First-principles data

Within DFT (r2SCAN), an O atom (bonded to 3 Ga and 1 Zn; to 2 Ga and 1 Zn without the defect; 3.50 Å from the defect) at an O vacancy holding two H (charge 0; as two H on metals; the missing O was bonded to 2 Ga and 2 Zn; nearest metals Ga at 1.9 Å, Zn at 2.3 Å, Zn at 2.7 Å, Zn at 3.0 Å and Ga at 3.0 Å) in amorphous Ga-Zn oxide (Ga:Zn = 1:1) (remark: not checked against measurements; a learned potential made the glass; with the core hole its sign may differ) is found to have an initial-state contribution to the O 1s binding energy shift from the average over O atoms in the defect-free film of 0.54 eV and an initial-state O 1s core-level binding energy shift relative to the same atom in the defect-free structure of 0.46 eV. Within DFT (r2SCAN), an O atom (bonded to 2 In and 1 Ga; to 2 In and 2 Ga without the defect; 1.58 Å from the defect) at interstitial H (charge -1; as a hydroxyl; nearest metals Ga at 2.4 Å, In at 2.5 Å, In at 2.6 Å, In at 2.8 Å and Ga at 3.0 Å) in a-InGaZnO4 at a low density of 4.75 g/cm³ (remark: not checked against measurements; a learned potential made the glass; it may ionize in a larger cell; metals trap two of the electrons, and in HSE06 such forms are almost never as stable as charge +1; without the cell's charged background, about 0.2 eV higher per unit of positive charge; with the core hole its sign may differ) is found to have an initial-state contribution to the O 1s binding energy shift from the average over O atoms in the defect-free film of -0.52 eV and an initial-state O 1s core-level binding energy shift relative to the same atom in the defect-free structure of -0.88 eV.